First-principles data

Compound, Symmetry, Case, Method, Remark, Result
ordered FeSi4As1.5P2.5, "P1, no. 1", -, r2SCAN, -, formation energy from the elements -0.19 eV/atom
Y3CuAl3Ge2, "P31m, no. 157", "neutral Al-on-Ge antisite, 27-atom supercell, referenced to the pure elements", HSE06, doubtful: it includes the strain energy of another functional's geometry, formation energy 0.89 eV
CrRu5, P1, -, optB88-vdW, -, electronic density of states near the Fermi level (within about 0.4 eV) 0.942 states/eV per atom
RhAsTe, "P213, no. 198", -, r2SCAN, -, G_H 84.29 GPa; isotropic Young's modulus in the Voigt–Reuss–Hill (VRH) scheme 207.6 GPa; c11 275.2 GPa; c12 55.51 GPa; c44 70.53 GPa; Voigt-Reuss-Hill Poisson ratio ν_VRH 0.231
Pt3NiAl4, "P4/mmm, no. 123", "neutral Pt vacancy (8-fold site), 32-atom supercell, referenced to the pure elements", HSE06, doubtful: it includes the strain energy of another functional's geometry, formation energy 1.57 eV
La4AlSbSeS, "P-1, no. 2", -, HSE12s, doubtful: it includes the strain energy of another functional's geometry, mixing enthalpy with respect to P2/m La4AlSbSe2 and P2/m La4AlSbS2 4.623 meV per atom
gamma-PdCl2, -, "nanosheet, 2 monolayers", rVV10, -, CBM depth below vacuum 5.85 eV
Ca3YNi8, "Cm, no. 8", "neutral Ca vacancy (next to 3 Ca, 12 Ni and 1 Y), 36-atom supercell", r2SCAN, "doubtful: the average over energy may be far from the value at the Fermi level itself, and can even change the other way", electronic density of states near the Fermi level (within about 0.4 eV) 0.824 states/eV per atom